Relaxed structures from a DFT study of O on Si's site at the perfect screw dislocation in Si (Fd-3m)

They can include metastable forms and reference structures, such as a clean host or a free molecule. Learned potentials proposed many of the starting structures, and made any amorphous part.

The defect in the dipole's cell (OSi575), relaxed in r2SCAN:
576
Lattice="20.3435 -18.8596 1.9249 19.8426 18.8596 -1.9245 0 0 15.3992" pbc="T T T"
Si 28.895 9.83 -0.971
Si 26.657 9.1 -0.757
Si 13.28 8.971 -0.678
Si 24.451 5.952 -0.562
Si 13.281 6.614 -0.615
Si 24.41 13.01 -0.583
Si 17.771 5.876 -0.455
Si 19.976 9.037 -0.495
Si 15.502 9.775 -0.549
Si 22.199 9.838 -0.543
Si 15.495 12.133 -0.517
Si 22.188 12.197 -0.491
Si 19.99 6.68 -0.449
Si 17.716 12.932 -0.447
Si 17.807 3.522 -0.308
Si 17.69 15.288 -0.317
Si 19.905 16.098 -0.298
Si 19.84 18.452 -0.051
Si 15.752 0.369 -0.006
Si 39.045 0.382 0.006
Si 13.583 -0.446 0.063
Si 20.207 -0.385 0.058
Si 5.591 0.439 0.081
Si 22.466 0.426 0.056
Si 28.8 0.58 0.091
Si 20.19 -2.739 0.289
Si 24.653 -3.49 0.431
Si 13.511 -2.805 0.37
Si 5.484 2.784 0.361
Si 34.527 3.478 0.365
Si 32.311 2.654 0.467
Si 11.324 -3.694 0.647
Si 26.855 -2.641 0.567
Si 7.718 3.508 0.616
Si 11.311 -6.012 0.716
Si 7.709 5.883 0.715
Si 30.038 6.708 0.817
Si 29.105 -6.61 0.909
Si 30.035 9.057 0.905
Si 29.124 -8.994 0.958
Si 9.057 -6.674 1.035
Si 9.916 9.026 0.99
Si 27.787 6.078 1.128
Si 9.922 6.659 1.063
Si 31.337 -5.88 1.203
Si 27.795 3.781 1.174
Si 12.153 9.77 1.201
Si 25.548 9.851 1.226
Si 31.313 -3.503 1.294
Si 25.544 12.215 1.292
Si 6.762 -2.663 1.376
Si 12.211 2.682 1.361
Si 25.631 2.881 1.446
Si 14.412 5.848 1.356
Si 16.636 6.646 1.444
Si 23.34 6.69 1.395
Si 16.625 9.003 1.393
Si 23.325 9.052 1.365
Si 18.847 9.804 1.43
Si 14.366 12.919 1.394
Si 4.542 -3.487 1.495
Si 33.55 -2.789 1.534
Si 14.433 3.49 1.503
Si 21.117 5.898 1.481
Si 18.834 12.16 1.472
Si 21.054 12.963 1.459
Si 10.293 -0.545 1.611
Si 18.938 2.735 1.649
Si 21.153 3.541 1.622
Si 21.024 15.318 1.599
Si 33.419 -0.445 1.806
Si 2.189 0.413 1.903
Si 12.413 0.358 1.895
Si 19.026 0.386 1.93
Si 35.659 0.359 1.906
Si 25.948 0.596 1.858
Si 16.811 -0.426 1.971
Si 6.676 -0.338 2.028
Si 23.681 -0.322 2.067
Si 19.15 -16.125 2.173
Si 21.363 -15.309 2.2
Si 21.33 -3.504 2.245
Si 16.843 -2.778 2.203
Si 35.64 2.703 2.249
Si 21.344 -12.953 2.335
Si 14.629 -3.579 2.299
Si 23.564 -2.694 2.322
Si 4.358 3.572 2.288
Si 14.659 -13.018 2.448
Si 16.883 -12.213 2.367
Si 23.563 -12.149 2.416
Si 16.88 -9.853 2.423
Si 19.103 -9.046 2.389
Si 19.105 -6.684 2.353
Si 14.639 -5.933 2.424
Si 21.329 -5.871 2.373
Si 23.562 -9.791 2.456
Si 25.776 -6.625 2.546
Si 10.157 -2.77 2.515
Si 28.475 0.609 2.53
Si 31.15 3.469 2.504
Si 12.425 -9.071 2.614
Si 25.782 -8.982 2.598
Si 12.424 -6.726 2.628
Si 27.942 -3.337 2.702
Si 8.815 2.868 2.663
Si 31.144 5.839 2.663
Si 27.969 -5.761 2.777
Si 8.712 0.562 2.936
Si 28.894 9.832 2.888
Si 7.934 -5.864 3.029
Si 28.897 2.854 2.989
Si 32.491 -6.736 3.118
Si 11.058 5.854 3.055
Si 26.67 6.715 3.132
Si 26.664 9.074 3.13
Si 7.946 -3.495 3.152
Si 30.19 -2.73 3.233
Si 11.064 3.486 3.192
Si 13.283 6.639 3.238
Si 13.272 9.003 3.173
Si 24.462 5.893 3.314
Si 15.5 9.784 3.3
Si 22.197 9.827 3.304
Si 15.488 12.141 3.329
Si 24.407 12.998 3.257
Si 34.69 -3.584 3.443
Si 24.505 3.522 3.42
Si 17.764 5.868 3.391
Si 19.985 6.671 3.395
Si 19.973 9.028 3.352
Si 22.187 12.187 3.356
Si 17.709 12.94 3.403
Si 36.907 -2.785 3.545
Si 3.39 -2.72 3.477
Si 15.576 2.7 3.485
Si 17.794 3.511 3.532
Si 17.682 15.297 3.532
Si 22.279 2.754 3.565
Si 19.896 16.104 3.556
Si 3.238 -0.379 3.817
Si 36.849 -0.431 3.771
Si 15.625 0.358 3.843
Si 32.314 0.366 3.808
Si 39.063 0.379 3.826
Si 19.821 18.455 3.819
Si 13.395 -0.455 3.941
Si 20.159 -0.407 3.869
Si 5.405 0.435 3.9
Si 22.371 0.403 3.86
Si 22.49 -16.097 4.099
Si 18.018 -15.35 4.13
Si 17.96 -3.568 4.141
Si 20.175 -2.758 4.131
Si 30.107 -0.484 4.05
Si 13.495 -2.799 4.217
Si 5.472 2.794 4.213
Si 34.496 3.482 4.231
Si 17.998 -12.994 4.272
Si 24.684 -12.934 4.343
Si 20.219 -12.188 4.269
Si 20.211 -9.832 4.316
Si 15.756 -6.725 4.337
Si 22.421 -6.679 4.328
Si 17.976 -5.924 4.269
Si 24.603 -3.556 4.32
Si 13.532 -12.245 4.418
Si 15.755 -9.083 4.364
Si 22.432 -9.034 4.367
Si 24.644 -5.902 4.442
Si 32.266 2.686 4.363
Si 26.908 -12.152 4.519
Si 13.536 -9.89 4.492
Si 26.906 -9.797 4.538
Si 11.261 -3.521 4.462
Si 7.658 3.684 4.503
Si 11.267 -5.896 4.553
Si 26.753 -2.641 4.6
Si 7.669 6.003 4.581
Si 29.123 -6.665 4.722
O 26.512 -0.987 4.725
Si 30.009 6.629 4.66
Si 30.012 8.999 4.747
Si 29.13 -9.029 4.782
Si 9.923 9.032 4.838
Si 9.051 -6.664 4.896
Si 9.921 6.672 4.907
Si 31.377 -5.999 5.023
Si 27.797 5.833 4.995
Si 31.379 -3.676 5.084
Si 27.821 3.439 5.063
Si 12.152 9.785 5.074
Si 25.532 9.87 5.073
Si 25.529 12.225 5.145
Si 6.771 -2.696 5.197
Si 12.219 2.652 5.237
Si 14.411 5.835 5.201
Si 23.332 6.681 5.235
Si 16.624 9.001 5.239
Si 23.32 9.046 5.212
Si 14.369 12.921 5.249
Si 4.548 -3.504 5.332
Si 25.659 2.512 5.256
Si 21.108 5.895 5.327
Si 16.635 6.641 5.292
Si 18.848 9.803 5.276
Si 18.838 12.161 5.316
Si 21.06 12.966 5.304
Si 33.567 -2.803 5.367
Si 14.44 3.472 5.354
Si 21.034 15.324 5.442
Si 8.693 0.532 5.46
Si 18.923 2.732 5.49
Si 21.138 3.539 5.461
Si 33.561 -0.441 5.627
Si 6.572 -0.372 5.734
Si 25.705 0.086 5.731
Si 19.004 0.38 5.74
Si 35.755 0.358 5.729
Si 16.805 -0.434 5.768
Si 23.416 -0.438 5.836
Si 2.187 0.411 5.8
Si 12.31 0.327 5.886
Si 19.155 -16.13 6.016
Si 21.368 -15.321 6.045
Si 16.83 -2.785 6.041
Si 14.617 -3.593 6.143
Si 21.252 -3.566 6.104
Si 35.656 2.698 6.085
Si 4.354 3.568 6.144
Si 21.346 -12.965 6.183
Si 16.87 -12.221 6.22
Si 19.087 -9.065 6.242
Si 19.076 -6.711 6.208
Si 21.292 -5.915 6.229
Si 23.456 -2.776 6.175
Si 14.647 -13.021 6.31
Si 23.566 -12.165 6.267
Si 16.867 -9.864 6.277
Si 23.557 -9.811 6.306
Si 14.629 -5.95 6.265
Si 12.401 -9.097 6.436
Si 25.786 -9.039 6.448
Si 12.405 -6.736 6.429
Si 25.777 -6.684 6.402
Si 8.825 2.754 6.37
Si 31.108 3.482 6.413
Si 27.994 -3.557 6.504
Si 10.165 -2.879 6.508
Si 31.126 5.85 6.534
Si 28.001 -5.909 6.606
Si 30.285 -0.572 6.629
Si 28.886 9.803 6.726
Si 10.274 -0.575 6.789
Si 7.916 -5.861 6.887
Si 30.236 -2.879 6.937
Si 11.043 5.849 6.899
Si 26.657 6.692 6.918
Si 26.654 9.049 6.941
Si 32.488 -6.717 7.006
Si 7.915 -3.496 7.031
Si 28.904 2.741 7.046
Si 11.034 3.48 7.016
Si 13.28 8.97 7.016
Si 24.469 5.819 7.107
Si 13.281 6.613 7.082
Si 15.501 9.775 7.149
Si 22.198 9.833 7.149
Si 24.408 13.009 7.115
Si 24.507 3.419 7.194
Si 17.768 5.875 7.241
Si 19.988 6.676 7.244
Si 19.974 9.034 7.201
Si 15.494 12.134 7.177
Si 22.187 12.195 7.206
Si 17.715 12.933 7.249
Si 34.692 -3.583 7.291
Si 3.409 -2.721 7.318
Si 15.589 2.707 7.342
Si 36.904 -2.783 7.401
Si 22.258 2.732 7.395
Si 17.801 3.52 7.384
Si 17.691 15.289 7.376
Si 19.904 16.102 7.399
Si 32.343 0.321 7.53
Si 36.833 -0.431 7.644
Si 19.834 18.455 7.636
Si 3.366 -0.378 7.674
Si 20.071 -0.419 7.718
Si 15.749 0.365 7.681
Si 22.272 0.389 7.694
Si 39.034 0.383 7.687
Si 13.58 -0.449 7.757
Si 26.662 -0.429 7.827
Si 5.593 0.439 7.781
Si 22.484 -16.095 7.959
Si 18.027 -15.347 7.972
Si 17.929 -3.573 7.996
Si 20.136 -2.768 7.987
Si 28.764 0.53 8.005
Si 18.002 -12.992 8.118
Si 20.222 -12.188 8.115
Si 17.956 -5.929 8.122
Si 24.636 -3.531 8.149
Si 13.506 -2.809 8.067
Si 5.485 2.783 8.062
Si 34.515 3.467 8.07
Si 24.686 -12.937 8.204
Si 20.214 -9.833 8.165
Si 15.744 -9.086 8.216
Si 22.435 -9.034 8.216
Si 15.738 -6.729 8.19
Si 22.426 -6.679 8.175
Si 32.295 2.646 8.183
Si 13.516 -12.233 8.274
Si 13.516 -9.869 8.342
Si 24.649 -5.886 8.28
Si 11.319 -3.703 8.345
Si 26.867 -2.743 8.339
Si 7.719 3.504 8.317
Si 26.903 -12.14 8.42
Si 26.906 -9.792 8.422
Si 11.304 -6.023 8.415
Si 7.711 5.878 8.419
Si 30.011 6.672 8.525
Si 29.143 -9.051 8.647
Si 29.142 -6.693 8.585
Si 30.018 9.03 8.607
Si 9.052 -6.694 8.733
Si 9.925 9.01 8.698
Si 27.762 5.999 8.843
Si 9.926 6.648 8.768
Si 31.354 -5.901 8.893
Si 27.748 3.679 8.909
Si 12.159 9.762 8.901
Si 25.547 9.84 8.912
Si 31.347 -3.525 8.975
Si 23.346 6.653 9.049
Si 23.33 9.025 9.038
Si 25.543 12.208 8.984
Si 6.761 -2.664 9.076
Si 12.212 2.684 9.065
Si 14.412 5.848 9.056
Si 16.637 6.645 9.143
Si 16.623 9.004 9.092
Si 18.846 9.803 9.128
Si 14.375 12.914 9.094
Si 4.54 -3.487 9.194
Si 33.576 -2.8 9.223
Si 25.571 2.77 9.2
Si 14.436 3.489 9.204
Si 21.114 5.89 9.171
Si 18.831 12.16 9.17
Si 21.051 12.964 9.154
Si 10.299 -0.546 9.314
Si 18.927 2.731 9.341
Si 21.144 3.535 9.306
Si 21.02 15.32 9.297
Si 33.461 -0.453 9.47
Si 2.185 0.415 9.597
Si 12.422 0.359 9.598
Si 18.983 0.382 9.63
Si 25.489 0.429 9.601
Si 35.688 0.36 9.585
Si 16.781 -0.432 9.673
Si 23.332 -0.398 9.671
Si 6.676 -0.339 9.729
Si 19.148 -16.126 9.868
Si 21.361 -15.311 9.897
Si 21.272 -3.549 9.941
Si 16.826 -2.785 9.907
Si 35.652 2.703 9.944
Si 21.341 -12.956 10.034
Si 14.615 -3.588 10.002
Si 23.483 -2.739 10.001
Si 4.358 3.572 9.987
Si 14.65 -13.028 10.149
Si 16.874 -12.224 10.067
Si 23.561 -12.156 10.116
Si 16.868 -9.865 10.124
Si 19.09 -9.062 10.089
Si 19.081 -6.706 10.053
Si 14.627 -5.943 10.126
Si 21.299 -5.903 10.073
Si 23.56 -9.799 10.156
Si 25.786 -6.643 10.249
Si 10.159 -2.773 10.214
Si 31.155 3.489 10.225
Si 12.41 -9.089 10.315
Si 25.781 -8.996 10.301
Si 12.413 -6.741 10.329
Si 28.025 -5.886 10.449
Si 28.043 -3.524 10.352
Si 8.817 2.867 10.365
Si 31.152 5.854 10.373
Si 28.812 0.566 10.511
Si 8.714 0.56 10.637
Si 28.893 9.836 10.585
Si 7.933 -5.869 10.724
Si 28.911 2.876 10.748
Si 32.503 -6.746 10.816
Si 7.947 -3.499 10.849
Si 11.058 5.857 10.765
Si 26.659 6.729 10.821
Si 26.661 9.083 10.821
Si 30.256 -2.783 10.928
Si 11.065 3.488 10.898
Si 13.285 6.639 10.942
Si 13.273 9.002 10.879
Si 24.406 12.998 10.948
Si 24.441 5.932 11
Si 19.974 9.026 11.048
Si 15.501 9.783 11.004
Si 22.2 9.819 10.983
Si 15.487 12.141 11.036
Si 22.188 12.182 11.044
Si 34.705 -3.589 11.141
Si 24.453 3.582 11.111
Si 17.767 5.867 11.091
Si 19.99 6.668 11.091
Si 17.709 12.94 11.106
Si 36.918 -2.786 11.243
Si 3.387 -2.717 11.175
Si 15.581 2.701 11.188
Si 17.801 3.51 11.235
Si 17.681 15.297 11.238
Si 22.249 2.764 11.262
Si 19.895 16.104 11.259
Si 26.789 -0.349 11.428
Si 3.231 -0.377 11.514
Si 36.869 -0.432 11.461
Si 32.513 0.365 11.521
Si 39.076 0.382 11.521
Si 19.818 18.455 11.523
Si 20.1 -0.404 11.584
Si 5.401 0.436 11.598
Si 15.636 0.361 11.562
Si 22.28 0.418 11.568
Si 13.403 -0.452 11.651
Si 22.489 -16.096 11.796
Si 18.027 -15.347 11.827
Si 17.952 -3.569 11.845
Si 20.162 -2.755 11.833
Si 30.405 -0.555 11.8
Si 13.496 -2.797 11.922
Si 5.471 2.794 11.913
Si 34.524 3.493 11.93
Si 18.003 -12.99 11.97
Si 24.685 -12.935 12.044
Si 20.224 -12.182 11.968
Si 20.217 -9.824 12.016
Si 15.754 -6.724 12.038
Si 22.436 -6.662 12.021
Si 17.971 -5.923 11.971
Si 24.64 -3.492 11.982
Si 13.539 -12.238 12.121
Si 15.756 -9.081 12.064
Si 22.44 -9.021 12.065
Si 24.659 -5.855 12.126
Si 26.858 -2.667 12.112
Si 32.305 2.69 12.055
Si 26.908 -12.154 12.221
Si 13.538 -9.885 12.193
Si 26.908 -9.8 12.242
Si 11.263 -3.52 12.163
Si 7.658 3.684 12.203
Si 11.268 -5.894 12.253
Si 7.669 6.003 12.283
Si 29.144 -6.69 12.436
Si 30.025 6.669 12.362
Si 30.024 9.03 12.448
Si 29.137 -9.046 12.494
Si 9.051 -6.661 12.593
Si 9.917 6.681 12.618
Si 9.916 9.047 12.56
Si 31.397 -6.022 12.731
Si 27.804 5.917 12.696
Si 31.411 -3.703 12.8
Si 27.81 3.552 12.768
Si 12.152 9.784 12.784
Si 25.53 9.886 12.765
Si 25.529 12.236 12.84
Si 6.771 -2.696 12.894
Si 12.223 2.653 12.94
Si 14.414 5.836 12.904
Si 23.319 6.72 12.929
Si 16.628 9 12.94
Si 23.314 9.073 12.905
Si 4.547 -3.504 13.028
Si 25.589 2.803 13.027
Si 21.109 5.903 13.032
Si 16.639 6.641 12.994
Si 18.852 9.801 12.975
Si 18.839 12.16 13.017
Si 14.368 12.92 12.96
Si 21.064 12.959 13
Si 33.594 -2.809 13.072
Si 14.445 3.473 13.058
Si 21.035 15.32 13.141
Si 8.692 0.531 13.159
Si 18.931 2.736 13.2
Si 21.142 3.546 13.175
Si 25.669 0.461 13.314
Si 6.569 -0.373 13.431
Si 33.674 -0.448 13.357
Si 35.835 0.364 13.448
Si 16.829 -0.425 13.498
Si 23.47 -0.367 13.486
Si 2.185 0.412 13.502
Si 19.037 0.389 13.491
Si 12.312 0.329 13.591
Si 19.162 -16.126 13.714
Si 21.374 -15.315 13.744
Si 14.627 -3.584 13.848
Si 21.296 -3.527 13.79
Si 16.842 -2.777 13.751
Si 23.509 -2.71 13.848
Si 35.677 2.704 13.786
Si 4.354 3.572 13.843
Si 21.351 -12.959 13.882
Si 16.885 -12.208 13.919
Si 19.1 -9.047 13.941
Si 19.095 -6.69 13.905
Si 21.314 -5.884 13.922
Si 14.664 -13.009 14.009
Si 23.57 -12.155 13.966
Si 16.879 -9.85 13.975
Si 23.563 -9.798 14.005
Si 14.638 -5.939 13.967
Si 12.412 -9.078 14.136
Si 25.79 -9.015 14.143
Si 12.413 -6.721 14.13
Si 25.785 -6.651 14.088
Si 8.824 2.754 14.069
Si 31.14 3.509 14.089
Si 28.004 -3.489 14.154
Si 10.166 -2.877 14.208
Si 31.148 5.875 14.226
Si 28.005 -5.855 14.284
Si 30.402 -0.574 14.286
Si 10.274 -0.573 14.488
Si 7.918 -5.855 14.585
Si 30.253 -2.87 14.632
Si 11.042 5.85 14.601
Si 26.658 6.76 14.621
Si 32.487 -6.719 14.725
Si 7.916 -3.492 14.729
Si 28.926 2.821 14.694
Si 11.033 3.481 14.716
Si 24.473 3.607 14.941
Si 34.688 -3.584 15.009
Si 3.41 -2.723 15.017
Si 15.594 2.709 15.046
Si 36.902 -2.783 15.111
Si 22.283 2.766 15.116
Si 32.41 0.33 15.223
Si 26.694 -0.341 15.296
Si 3.364 -0.379 15.375
Si 36.849 -0.433 15.378
Si 22.484 -16.093 15.659
Si 18.042 -15.337 15.673
Si 17.969 -3.549 15.696
Si 18.013 -12.982 15.818
Si 20.231 -12.177 15.815
Si 17.979 -5.907 15.821
Si 24.687 -12.931 15.903
Si 20.224 -9.82 15.864
Si 15.759 -9.069 15.914
Si 22.444 -9.015 15.913
Si 15.757 -6.711 15.889
Si 22.441 -6.656 15.869
Si 13.535 -12.213 15.971
Si 13.531 -9.85 16.04
Si 24.661 -5.852 15.969
Si 26.903 -12.129 16.118
Si 26.904 -9.777 16.118
